## cadmium monouranate (CdUO4) [Cmmm, No. 65]
r²SCAN results
ρ_calc: 8.05 g/cc
E_compound − E_competing phases: -61 meV atom⁻¹
cohesive energy of the solid: 5.64 eV atom⁻¹

## IrSmSi [Pnma, No. 62]
r²SCAN results
ρ_calc: 11.12 g/cc
D(EF): 0.32 per eV per atom

## PtYbSi [Pnma, No. 62]
r²SCAN results
ρ_calc: 12.04 g/cc
E_compound − E_competing phases: -63 meV atom⁻¹
cohesive energy of the solid: 5.28 eV atom⁻¹
D(EF): 0.94 per eV per atom

## Al4NiCaSi2 [P-3m1, No. 164]
r²SCAN results
ρ_calc: 2.90 g/cc
cohesive energy of the solid: 4.18 eV atom⁻¹
D(EF): 0.303 per eV per atom

## lithium chloride (LiCl) [P4/nmm, No. 129]
optB86b-vdW results
ρ_calc: 1.85 g/cc
experiment: LiCl (rock-salt, Fm-3m): density = 2.068 g/cm³ (298 K)

## Ag2SiSe3 [P-1, No. 2]
r²SCAN+rVV10 results
ρ_calc: 5.90 g/cc
E_compound − E_competing phases: 22 meV atom⁻¹
cohesive energy of the solid: 3.52 eV atom⁻¹

## Heusler SnTiRh2
r²SCAN results
ρ_calc: 9.85 g/cc
E_compound − E_competing phases: 78 meV atom⁻¹
cohesive energy of the solid: 5.41 eV atom⁻¹
D(EF): 0.99 per eV per atom

## PdLaSb [P6_3mc, No. 186]
r²SCAN+rVV10 results
ρ_calc: 8.09 g/cc
E_compound − E_competing phases: -96 meV atom⁻¹
cohesive energy of the solid: 5.09 eV atom⁻¹
D(EF): 0.13 per eV per atom

## RhSiP [Pmn21]
r²SCAN results
ρ_calc: 5.99 g/cc
E_compound − E_competing phases: 123 meV atom⁻¹
cohesive energy of the solid: 5.07 eV atom⁻¹
D(EF): 0.18 per eV per atom

## ordered Hf0.5Ti0.5N [I4_1/amd, No. 141]
r²SCAN results
ρ_calc: 9.91 g/cc
E_compound − E_competing phases: 39 meV atom⁻¹
cohesive energy of the solid: 7.05 eV atom⁻¹
D(EF): 0.38 per eV per atom

## Be15HgS16 [I-43m, No. 217]
r²SCAN results
ρ_calc: 2.93 g/cc
E_compound − E_competing phases: 29 meV atom⁻¹

## hP12-WB2 [P63/mmc]
r²SCAN results
ρ_calc: 12.45 g/cc
E_compound − E_competing phases: 34 meV atom⁻¹
cohesive energy of the solid: 7.12 eV atom⁻¹
D(EF): 0.25 per eV per atom
experiment: WB2 (hexagonal): density = 12.75 g/cm³